Calculated properties

1. trigonal InAlN2 (space group No. 156): hybrid DFT (HSE06) calculated band gap 2.1 eV; vs measured: Al0.5In0.5N (alloy, wurtzite, P63mc): optical gap = 2.56 eV (film, sputtered on sapphire, degenerate n-type 10^20-10^21 cm-3, Burstein-Moss shifted)